r2SCAN meta-GGA run on triclinic La4O20Ru2Sr6Zn3 (#1) finished: me* = 13.00 m₀
r2SCAN meta-GGA run on monoclinic Er2O6W (#13) finished: Bader volume averaged over Er sites = 12.2 Å³, Bader volume averaged over W sites = 8.9 Å³, Bader volume averaged over O sites = 12.6 Å³